HSE predicts that spinel CaY<sub>2</sub>S<sub>4</sub> has a calculated VBM–CBM gap of 3.51 eV. r2SCAN+rVV10 predicts that C<sub>14</sub>Cl<sub>10</sub> [P-1] has a calculated VBM–CBM gap of 1.36 eV. HSE predicts that NiPtO<sub>4</sub> [Cmmm] has a calculated VBM–CBM gap of 0.45 eV. GW (G0W0@r2SCAN) predicts that rhombohedral Al<sub>4</sub>C<sub>3</sub> has a calculated VBM–CBM gap of 2.40 eV. Experimentally, it has a band gap of 3.0 eV (approximate value). r²SCAN gives Rh<sub>2</sub>SnS<sub>3</sub> [P-3m1] a calculated VBM–CBM gap of 0.00 eV. r²SCAN predicts that MgZr<sub>2</sub>S<sub>4</sub> [P2/m] has a calculated VBM–CBM gap of 0.00 eV. HSE predicts that FeZr<sub>4</sub>Se<sub>8</sub> [C2/m] has a calculated VBM–CBM gap of 0.00 eV. HSE predicts that C<sub>16</sub>H<sub>16</sub>ClNO<sub>2</sub>S [P-1] has a calculated VBM–CBM gap of 3.86 eV. HSE predicts that BaAl<sub>2</sub>(P<sub>2</sub>O<sub>7</sub>)<sub>2</sub> [P-1] has a calculated VBM–CBM gap of 7.48 eV. HSE gives Fe<sub>2</sub>OF<sub>3</sub> [Cmcm] a calculated VBM–CBM gap of 1.14 eV. HSE gives C12H14O2S [P21] a calculated VBM–CBM gap of 3.54 eV. HSE predicts that PtP<sub>2</sub>O<sub>6</sub>F<sub>2</sub> [P-3] has a calculated VBM–CBM gap of 4.42 eV. r²SCAN predicts that Ba7Ru4O15Cl2 [R-3m] has a calculated VBM–CBM gap of 0.00 eV. HSE predicts that ZnNiMnO(PO<sub>4</sub>)<sub>2</sub> [Pnma] has a calculated VBM–CBM gap of 2.66 eV. HSE predicts that Na<sub>3</sub>Y<sub>2</sub>BiSe<sub>6</sub> [C2/m] has a calculated VBM–CBM gap of 3.16 eV. GW (G0W0@r2SCAN) predicts that tuite (Ca<sub>3</sub>(PO<sub>4</sub>)<sub>2</sub>) has a calculated VBM–CBM gap of 8.91 eV.